crystal & space group & method & net spin moment [μ_B/atom] \\
\hline
Pt$_2$Pd$_8$Fe & C2/m & r2SCAN meta-GGA & 0.60 \\
ZnScMo3O8 & Cc & r2SCAN+U & 0.00 \\
VP2 & I4/mcm & r2SCAN meta-GGA & 0.00 \\
NbP$_2$Se$_6$ & P1 & r2SCAN+rVV10 & 0.11 \\
Cr$_2$P$_2$O$_7$ & C2/m & r2SCAN+U & 0.00 \\
Pd$_{15}$MnTi$_4$ & P4/mmm & r2SCAN meta-GGA & 0.22 \\
MoTlHBr$_6$ & C2 & r2SCAN+U+rVV10 & 0.00 \\
PuIn$_3$Cl$_6$ & P2$_1$/c & r2SCAN+U & 0.50 \\
SrNiTiP$_3$O$_{12}$ & R3 & r2SCAN+U & 0.06 \\
Ce2Os2Si2C & C2/m & r2SCAN meta-GGA & 0.30 \\
Cu$_4$RhNi & P4/mmm & r2SCAN meta-GGA & 0.13 \\
MnBaS$_2$ & Cmcm & r2SCAN+rVV10 & 0.00 \\